Calculated properties

Crystal  Space group  Method  Remark  Result
In₃SbTe₆  P2₁/m  r2SCAN shifted to the HSE06 gap+SOC  -  calculated E_onset − Eg 0.14 eV; absorption threshold for vertical transitions at α = 10 μm⁻¹ 1.09 eV; direct optical absorption coefficient α at λ = 589 nm 46 per μm; maximum theoretical PV efficiency for a 0.5-micrometer-thick absorber (direct absorption only) 7.5 %
Zr₄Sr₃BaSe₁₂  Pm  r2SCAN+rVV10 shifted to the HSE06 gap  -  calculated E_onset − Eg 0.70 eV; absorption threshold for vertical transitions at α = 10 μm⁻¹ 2.34 eV; direct optical absorption coefficient α at λ = 589 nm 6.2 per μm; maximum theoretical PV efficiency for a 0.5-micrometer-thick absorber (direct absorption only) 16.5 %
TiMnS₄  P2/m  r2SCAN+rVV10 shifted to the HSE06 gap  -  calculated E_onset − Eg 0.52 eV; absorption threshold for vertical transitions at α = 10 μm⁻¹ 1.18 eV; direct optical absorption coefficient α at λ = 589 nm 30 per μm; maximum theoretical PV efficiency for a 0.5-micrometer-thick absorber (direct absorption only) 10.2 %
GeS  Imm2  r2SCAN+rVV10 shifted to the HSE06 gap  -  calculated E_onset − Eg 1.16 eV; absorption threshold for vertical transitions at α = 10 μm⁻¹ 2.84 eV; direct optical absorption coefficient α at λ = 589 nm 1.4 per μm; maximum theoretical PV efficiency for a 0.5-micrometer-thick absorber (direct absorption only) 6.9 %
Ta₂CrZn₂O₈  P1̄  r2SCAN+U shifted to the HSE06 gap  -  calculated E_onset − Eg 0.04 eV; absorption threshold for vertical transitions at α = 10 μm⁻¹ 3.14 eV; direct optical absorption coefficient α at λ = 589 nm 0.00 per μm; maximum theoretical PV efficiency for a 0.5-micrometer-thick absorber (direct absorption only) 9.1 %
SnBiS₂Cl  C2/m  r2SCAN shifted to the HSE06 gap+SOC  -  calculated E_onset − Eg 0.34 eV; absorption threshold for vertical transitions at α = 10 μm⁻¹ 1.28 eV; direct optical absorption coefficient α at λ = 589 nm 24 per μm; maximum theoretical PV efficiency for a 0.5-micrometer-thick absorber (direct absorption only) 16.4 %
Pb₃BaTe₄  Cmmm  r2SCAN+rVV10 shifted to the HSE06 gap  -  calculated E_onset − Eg 0.17 eV; absorption threshold for vertical transitions at α = 10 μm⁻¹ 1.97 eV; direct optical absorption coefficient α at λ = 589 nm 22 per μm; maximum theoretical PV efficiency for a 0.5-micrometer-thick absorber (direct absorption only) 26.9 %
IrAg₂Cl₂F₄  P1̄  r2SCAN shifted to the HSE06 gap  -  calculated E_onset − Eg 0.13 eV; absorption threshold for vertical transitions at α = 10 μm⁻¹ 4.83 eV; direct optical absorption coefficient α at λ = 589 nm 3.4 per μm; maximum theoretical PV efficiency for a 0.5-micrometer-thick absorber (direct absorption only) 22.9 %
PaLi₂Te₃  C2/m  r2SCAN+rVV10 shifted to the HSE06 gap  -  calculated E_onset − Eg 0.06 eV; absorption threshold for vertical transitions at α = 10 μm⁻¹ 3.19 eV; direct optical absorption coefficient α at λ = 589 nm 1.8 per μm; maximum theoretical PV efficiency for a 0.5-micrometer-thick absorber (direct absorption only) 17.0 %
PtCuLa₂O₆  P2₁/m  r2SCAN shifted to the HSE06 gap  -  calculated E_onset − Eg 0.17 eV; absorption threshold for vertical transitions at α = 10 μm⁻¹ 2.62 eV; direct optical absorption coefficient α at λ = 589 nm 0.00 per μm; maximum theoretical PV efficiency for a 0.5-micrometer-thick absorber (direct absorption only) 13.5 %
C₆S₄I₄  P1̄  r2SCAN+rVV10 shifted to the HSE06 gap  -  calculated E_onset − Eg 0.17 eV; absorption threshold for vertical transitions at α = 10 μm⁻¹ 2.58 eV; direct optical absorption coefficient α at λ = 589 nm 0.64 per μm; maximum theoretical PV efficiency for a 0.5-micrometer-thick absorber (direct absorption only) 16.7 %
In₃Dy₂NdSe₆  C2/m  r2SCAN+rVV10 shifted to the HSE06 gap  4f levels left out  calculated E_onset − Eg 1.01 eV; absorption threshold for vertical transitions at α = 10 μm⁻¹ 2.82 eV; direct optical absorption coefficient α at λ = 589 nm 1.6 per μm; maximum theoretical PV efficiency for a 0.5-micrometer-thick absorber (direct absorption only) 9.0 %
Ga₂InSb₃  Cc  r2SCAN+rVV10 shifted to the HSE06 gap  -  calculated E_onset − Eg 0.09 eV; absorption threshold for vertical transitions at α = 10 μm⁻¹ 1.87 eV; direct optical absorption coefficient α at λ = 589 nm 26 per μm; maximum theoretical PV efficiency for a 0.5-micrometer-thick absorber (direct absorption only) 19.4 %
Ba₂RuO₆H  Cm  r2SCAN shifted to the HSE06 gap  -  calculated E_onset − Eg 0.00 eV; absorption threshold for vertical transitions at α = 10 μm⁻¹ 2.29 eV; direct optical absorption coefficient α at λ = 589 nm 1.3 per μm; maximum theoretical PV efficiency for a 0.5-micrometer-thick absorber (direct absorption only) 29.8 %
AgF₃  P6₁22  r2SCAN shifted to the HSE06 gap  -  calculated E_onset − Eg 0.24 eV; absorption threshold for vertical transitions at α = 10 μm⁻¹ 2.35 eV; direct optical absorption coefficient α at λ = 589 nm 0.00 per μm; maximum theoretical PV efficiency for a 0.5-micrometer-thick absorber (direct absorption only) 14.6 %
TiCsPo₂  C2/c  r2SCAN+rVV10 shifted to the HSE06 gap  -  calculated E_onset − Eg 0.14 eV; absorption threshold for vertical transitions at α = 10 μm⁻¹ 2.50 eV; maximum theoretical PV efficiency for a 0.5-micrometer-thick absorber (direct absorption only) 22.5 %
Sn₂Cs₃Br₇  I4/mmm  r2SCAN+rVV10 shifted to the HSE06 gap  -  calculated E_onset − Eg 0.00 eV; absorption threshold for vertical transitions at α = 10 μm⁻¹ 2.05 eV; direct optical absorption coefficient α at λ = 589 nm 12 per μm; maximum theoretical PV efficiency for a 0.5-micrometer-thick absorber (direct absorption only) 33.0 %
In₂ZnS₄  P4̄2m  r2SCAN shifted to the HSE06 gap  -  calculated E_onset − Eg 0.04 eV; absorption threshold for vertical transitions at α = 10 μm⁻¹ 3.64 eV; direct optical absorption coefficient α at λ = 589 nm 0.00 per μm; maximum theoretical PV efficiency for a 0.5-micrometer-thick absorber (direct absorption only) 10.9 %
Ni₂PbF₉  C2  r2SCAN+U shifted to the HSE06 gap  -  calculated E_onset − Eg 0.00 eV; absorption threshold for vertical transitions at α = 10 μm⁻¹ 1.36 eV; direct optical absorption coefficient α at λ = 589 nm 9.8 per μm; maximum theoretical PV efficiency for a 0.5-micrometer-thick absorber (direct absorption only) 33.7 %
Sr₃As₄  Fdd2  r2SCAN+rVV10 shifted to the HSE06 gap  -  calculated E_onset − Eg 0.29 eV; absorption threshold for vertical transitions at α = 10 μm⁻¹ 1.67 eV; direct optical absorption coefficient α at λ = 589 nm 24 per μm; maximum theoretical PV efficiency for a 0.5-micrometer-thick absorber (direct absorption only) 24.6 %
Ge₂MoF₈  P1̄  r2SCAN+U+rVV10 shifted to the HSE06 gap  -  calculated E_onset − Eg 1.00 eV; absorption threshold for vertical transitions at α = 10 μm⁻¹ 5.04 eV; direct optical absorption coefficient α at λ = 589 nm 0.00 per μm; maximum theoretical PV efficiency for a 0.5-micrometer-thick absorber (direct absorption only) 3.8 %
Ra2PbSe3  Immm  r2SCAN+rVV10 shifted to the HSE06 gap  -  calculated E_onset − Eg 0.00 eV; absorption threshold for vertical transitions at α = 10 μm⁻¹ 2.59 eV; direct optical absorption coefficient α at λ = 589 nm 0.00 per μm; maximum theoretical PV efficiency for a 0.5-micrometer-thick absorber (direct absorption only) 12.3 %
MnNa₃Cl₆  P2₁/c  r2SCAN+U shifted to the HSE06 gap  -  calculated E_onset − Eg 0.03 eV; absorption threshold for vertical transitions at α = 10 μm⁻¹ 2.51 eV; direct optical absorption coefficient α at λ = 589 nm 0.12 per μm; maximum theoretical PV efficiency for a 0.5-micrometer-thick absorber (direct absorption only) 15.7 %
NaGe₃SbTe₅  R3m  r2SCAN+rVV10 shifted to the HSE06 gap  -  calculated E_onset − Eg 0.11 eV; absorption threshold for vertical transitions at α = 10 μm⁻¹ 1.28 eV; direct optical absorption coefficient α at λ = 589 nm 98 per μm; maximum theoretical PV efficiency for a 0.5-micrometer-thick absorber (direct absorption only) 29.3 %
AgTmBaSe₃  Cmcm  r2SCAN+rVV10 shifted to the HSE06 gap  4f levels left out  calculated E_onset − Eg 0.46 eV; absorption threshold for vertical transitions at α = 10 μm⁻¹ 3.66 eV; direct optical absorption coefficient α at λ = 589 nm 0.00 per μm; maximum theoretical PV efficiency for a 0.5-micrometer-thick absorber (direct absorption only) 9.2 %
Au2SbS2  C2/m  r2SCAN+rVV10 shifted to the HSE06 gap  -  calculated E_onset − Eg 0.38 eV; absorption threshold for vertical transitions at α = 10 μm⁻¹ 2.39 eV; direct optical absorption coefficient α at λ = 589 nm 4.7 per μm; maximum theoretical PV efficiency for a 0.5-micrometer-thick absorber (direct absorption only) 21.0 %
Np₂Li₃NaSe₆  C2/m  r2SCAN shifted to the HSE06 gap  -  calculated E_onset − Eg 0.04 eV; absorption threshold for vertical transitions at α = 10 μm⁻¹ 2.43 eV; direct optical absorption coefficient α at λ = 589 nm 6.3 per μm; maximum theoretical PV efficiency for a 0.5-micrometer-thick absorber (direct absorption only) 27.7 %
AlAsS3  C2/m  r2SCAN+rVV10 shifted to the HSE06 gap  -  calculated E_onset − Eg 0.05 eV; absorption threshold for vertical transitions at α = 10 μm⁻¹ 3.19 eV; direct optical absorption coefficient α at λ = 589 nm 1.9 per μm; maximum theoretical PV efficiency for a 0.5-micrometer-thick absorber (direct absorption only) 20.1 %
Cs2MnBr2Cl4  I4/mmm  r2SCAN+U+rVV10 shifted to the HSE06 gap  -  calculated E_onset − Eg 0.16 eV; absorption threshold for vertical transitions at α = 10 μm⁻¹ 2.17 eV; direct optical absorption coefficient α at λ = 589 nm 6.7 per μm; maximum theoretical PV efficiency for a 0.5-micrometer-thick absorber (direct absorption only) 23.5 %
KNaRuCl6  P-31c  r2SCAN+rVV10 shifted to the HSE06 gap  -  calculated E_onset − Eg 0.03 eV; absorption threshold for vertical transitions at α = 10 μm⁻¹ 1.96 eV; direct optical absorption coefficient α at λ = 589 nm 0.12 per μm; maximum theoretical PV efficiency for a 0.5-micrometer-thick absorber (direct absorption only) 12.1 %
grumiplucite (HgBi₂S₄)  -  r2SCAN+rVV10 shifted to the HSE06 gap  -  calculated E_onset − Eg 0.51 eV; absorption threshold for vertical transitions at α = 10 μm⁻¹ 2.71 eV; direct optical absorption coefficient α at λ = 589 nm 0.13 per μm; maximum theoretical PV efficiency for a 0.5-micrometer-thick absorber (direct absorption only) 13.7 %
CaLaON  P4/mmm  r2SCAN shifted to the HSE06 gap  -  calculated E_onset − Eg 0.40 eV; absorption threshold for vertical transitions at α = 10 μm⁻¹ 2.64 eV; direct optical absorption coefficient α at λ = 589 nm 6.4 per μm; maximum theoretical PV efficiency for a 0.5-micrometer-thick absorber (direct absorption only) 21.1 %